Simulation summary

a-InGaO (In:Ga = 1:1), O atom (bonded to 2 In and 1 Ga; 3.21 Å from the defect) at an O vacancy holding one H (charge +1; as H on metal; the missing O was bonded to 3 In; nearest metals In at 2.0 Å, In at 2.2 Å, In at 2.5 Å, Ga at 3.4 Å and In at 3.4 Å) / LAK on r2SCAN geometries (remark: such values missed their lab check; a learned potential made the glass) / quadrupole coupling C_Q of ¹⁷O: 3.16 MHz
a-InGaZnO4 model prepared by cooling at 270 K/ps, O atom (bonded to 1 In, 1 Ga and 2 Zn at 1.90 to 2.15 Å), quenched, defect-free, sample ID 6 / LAK on r2SCAN geometries (remark: such values missed their lab check; a learned potential made the glass) / quadrupole coupling C_Q of ¹⁷O: 3.92 MHz
amorphous 2:1:1 indium-gallium-zinc oxide, O atom (bonded to 2 In and 2 Zn; 2.58 Å from the defect) at an O vacancy (charge +2; the missing O was bonded to 3 In and 1 Zn; nearest metals Zn at 2.1 Å, In at 2.2 Å, In at 2.8 Å, In at 2.9 Å and Ga at 3.1 Å) / HSE06 on r2SCAN geometries (remark: such values missed their lab check; a learned potential made the glass; includes a lasting rearrangement of the glass) / quadrupole coupling C_Q of ¹⁷O: -2.08 MHz
amorphous In-Ga-Zn oxide (In:Ga:Zn = 3:1:1), O atom (bonded to 2 In and 1 Ga; 2.83 Å from the defect) at an O vacancy holding one H (charge +1; as H on metal; the missing O was bonded to 3 In and 1 Ga; nearest metals Ga at 2.0 Å, In at 2.3 Å, In at 2.4 Å, In at 2.5 Å and In at 2.9 Å) / DFT (r2SCAN) (remark: such values missed their lab check; a learned potential made the glass) / quadrupole coupling C_Q of ¹⁷O: 2.96 MHz / field-gradient asymmetry η: 0.24